Crystal; System; Method; Shortest central atom–ligand distance d(Ta–Cl) [Å]; Longest center-to-ligand Ta–Cl distance [Å]; Shortest central atom–ligand distance d(Ta–O) [Å]; Longest center-to-ligand Ta–O distance [Å]; θ_min(Cl–Ta–Cl) [°]; Largest chlorine–tantalum–chlorine bond angle [°]
gaseous TaCl3(OiPr)2⁺; doublet, cation of: trichlorodiisopropoxotantalum; ωB97X-D3(BJ); 2.272; 2.458; 1.792; 1.798; 63; 144